Formula; Symmetry; Case; Functional; Remark; Result
trigonal PbCaSb4O12; P-31m; -2% [1-100] uniaxial strain; PBEsol; -; "strain energy per atom 2.934 meV per atom; uniaxial stress σ (positive in tension) -3.343 GPa"
manganese aluminum boride MAB phase; Cmmm; NM calculation; LDA; doubtful: it includes the strain energy of another functional's geometry; energy referenced to the solution from a ferromagnetic initial guess -2.50 meV per Mn atom